Simulation summary

* CuZnO2 (space group P3m1, #156): revPBE formation enthalpy -0.92 eV per atom